Computed values

| crystal | space group | system | theory | remark | result |
|---|---|---|---|---|---|
| rhombohedral In3Al4AsP6 | R3m | - | GAM | - | hole effective mass (harmonic mean over directions) 0.284 m_e |
| monoclinic WO3 | P2_1/c | - | r2SCAN+SOC | doubtful | hole effective mass (harmonic mean over directions) 1.777 m_e |
| triclinic Mg2Cd4Se5S | P1 | - | GGA-PBEsol | - | hole effective mass (harmonic mean over directions) 0.286 m_e |
| monoclinic In3GaP4O16 | C2 | - | r²SCAN | doubtful | hole effective mass (harmonic mean over directions) 8.132 m_e |
| C18H12N4 | P-1 | - | rVV10 | doubtful | hole effective mass (harmonic mean over directions) 0.756 m_e |
| C8H2F4Se4 | C2/m | at 4.5 GPa | r2SCAN+D4 | doubtful | hole effective mass (harmonic mean over directions) 2.953 m_e |
| orthorhombic Tl2PdF3Br | Amm2 | +6.75% shear, axes [001] and [100] | r²SCAN | doubtful | hole effective mass (harmonic mean over directions) 2.437 m_e |
| trigonal RbK5P2 | P3m1 | - | HSE | doubtful | hole effective mass (harmonic mean over directions) 2.006 m_e |
| cubic LiTiRhSn | F-43m | - | GGA-PBEsol | doubtful | hole effective mass (harmonic mean over directions) 1.084 m_e |
| rhombohedral Ca3SiN3 | R-3 | at the lattice parameters of Sr3SiN3 | GGA-PBEsol | - | hole effective mass (harmonic mean over directions) 0.762 m_e |
| orthorhombic BaAg2SiS3Se | Cmm2 | - | mBEEF | - | hole effective mass (harmonic mean over directions) 0.552 m_e |
| triclinic In3Al3P2Sb3As | P1 | - | GGA-PBEsol | - | hole effective mass (harmonic mean over directions) 0.114 m_e |
| monoclinic Mg4ZnSeTe4 | Cm | under biaxial strain of +2.25% in the (001) plane, other dimensions fixed | GGA-PBEsol | doubtful | hole effective mass (harmonic mean over directions) 0.375 m_e |
| C5H5FBrN | P21/m | at 1.5 GPa | r2SCAN+D4 | doubtful | hole effective mass (harmonic mean over directions) 1.976 m_e |
| rhombohedral Lu2YAlO6 | R-3 | - | MS2 | doubtful | hole effective mass (harmonic mean over directions) 2.042 m_e |
| hexagonal LaTlSeTe | P-6m2 | - | r²SCAN | - | hole effective mass (harmonic mean over directions) 0.362 m_e; Voigt–Reuss–Hill shear modulus 16.28 GPa; aggregate Young's modulus Y (VRH) 42.41 GPa; stiffness matrix element C11 59.67 GPa; stiffness matrix element C12 26.25 GPa |
| rhombohedral KBe2BO3H2 | R32 | - | SCAN | - | hole effective mass (harmonic mean over directions) 1.980 m_e |
| tetragonal AgNaIn2Se4 | I-42m | - | SCAN | doubtful | hole effective mass (harmonic mean over directions) 0.391 m_e |
| hexagonal CsRbPdGe2 | P-6m2 | - | DFT-LDA | doubtful: the gap is so narrow that the bands may be inverted | hole effective mass (harmonic mean over directions) 0.559 m_e |
| monoclinic SeS | C2 | - | DFT-LDA | - | hole effective mass (harmonic mean over directions) 0.874 m_e |
| rhombohedral RbNa2Cu3P2 | R-3m | - | GGA-PBEsol | - | hole effective mass (harmonic mean over directions) 0.262 m_e; Voigt–Reuss–Hill shear modulus 22.50 GPa; aggregate Young's modulus Y (VRH) 55.74 GPa; stiffness matrix element C11 66.24 GPa; stiffness matrix element C12 21.86 GPa |
| monoclinic Sr2Bi2O2S3 | C2/m | - | r²SCAN | - | hole effective mass (harmonic mean over directions) 0.552 m_e |
| Mo3Se2S2Te2 | Cm | at 4.5 GPa | r2SCAN+SOC | - | hole effective mass (harmonic mean over directions) 0.804 m_e |
| orthorhombic Ba2WO5 | Pnma | +2.25% shear, axes [001] and [100] | r²SCAN | doubtful | hole effective mass (harmonic mean over directions) 5.524 m_e |